Calculated properties

Calculations on the point defect Au_{Bi}^{×} in Bi2AuPd3Sb6 (space group R-3, #148) (48 atoms per supercell) with optB88-vdW yield a density of states N(E) averaged over approximately E_F ± 0.4 eV of 0.412 states/eV per atom.